| Crystal | Symmetry | System | Theory | Remark | Result |
|---|---|---|---|---|---|
| rhombohedral InGaAsP | R3m | hole-type charge carriers | r2SCAN with spin–orbit coupling | The undoped crystal's own electrons and holes change the coefficient by 10 μV/K or more up to 10¹⁸ per cm³ at 600 K and up to 10¹⁹ at 900 K, and the second set's often at heavier doping and lower temperature too. Those values, of which some even have their sign reversed, hang on the gap, and on giving electrons and holes the same relaxation time. r2SCAN usually makes a gap too narrow. HSE06 gives these bands a gap of 0.61 eV | maximum PF/τ at room temperature with a Seebeck coefficient of at least 100 μV/K in magnitude 4.3 ×10¹⁰ W/(m K² s) |
| stannite-type CuZn2InS4 | - | n-type carriers | HSE06 with spin–orbit coupling | - | (PF/τ)_max (300 K) 1.7 ×10¹⁰ W/(m K² s); (PF/τ)_max (600 K) 4.7 ×10¹⁰ W/(m K² s); (PF/τ)_max (900 K) 8.4 ×10¹⁰ W/(m K² s) |
| monoclinic Ga7BN8 | Cm | hole-type charge carriers | r2SCAN with spin–orbit coupling | - | maximum PF/τ at room temperature with a Seebeck coefficient of at least 100 μV/K in magnitude 13 ×10¹⁰ W/(m K² s) |
| ZnInGaSe2S2 | P1 | holes | HSE06 with spin–orbit coupling | - | (PF/τ)_max (300 K) 10 ×10¹⁰ W/(m K² s); (PF/τ)_max (600 K) 30 ×10¹⁰ W/(m K² s); (PF/τ)_max (900 K) 45 ×10¹⁰ W/(m K² s) |
| monoclinic Cu2HgGeSe3S | Cm | n-type carriers | r2SCAN with spin–orbit coupling | The undoped crystal's own electrons and holes change the coefficient by 10 μV/K or more up to 10¹⁸ per cm³ at 300 K, up to 10¹⁹ at 600 K and up to 10¹⁹ at 900 K, and the second set's often at heavier doping and lower temperature too. Those values hang on the gap, and on giving electrons and holes the same relaxation time. r2SCAN usually makes a gap too narrow. HSE06 gives these bands a gap of 0.58 eV | maximum PF/τ at 600 K with a Seebeck coefficient of at least 100 μV/K in magnitude 9.6 ×10¹⁰ W/(m K² s) |
| monoclinic NaGeTaO5 | C2/c | hole-type charge carriers | r2SCAN with spin–orbit coupling | The holes are so heavy that they may hop rather than move in bands, which the calculation assumes | (PF/τ)_max (300 K) 15 ×10¹⁰ W/(m K² s); (PF/τ)_max (600 K) 22 ×10¹⁰ W/(m K² s); (PF/τ)_max (900 K) 25 ×10¹⁰ W/(m K² s) |
| SrCaS2 | R-3m | holes | HSE06 with spin–orbit coupling | - | (PF/τ)_max (300 K) 9.3 ×10¹⁰ W/(m K² s); (PF/τ)_max (600 K) 31 ×10¹⁰ W/(m K² s); (PF/τ)_max (900 K) 56 ×10¹⁰ W/(m K² s) |
| monoclinic SrSnS2 | Cm | hole-type charge carriers | r2SCAN with spin–orbit coupling | The undoped crystal's own electrons and holes change the coefficient by 10 μV/K or more up to 10¹⁸ per cm³ at 900 K, and the second set's often at heavier doping and lower temperature too. Those values hang on the gap, and on giving electrons and holes the same relaxation time. r2SCAN usually makes a gap too narrow. HSE06 gives these bands a gap of 0.82 eV | maximum PF/τ at room temperature with a Seebeck coefficient of at least 100 μV/K in magnitude 3.6 ×10¹⁰ W/(m K² s); maximum PF/τ at 600 K with a Seebeck coefficient of at least 100 μV/K in magnitude 12 ×10¹⁰ W/(m K² s); maximum PF/τ at 900 K with a Seebeck coefficient of at least 100 μV/K in magnitude 45 ×10¹⁰ W/(m K² s) |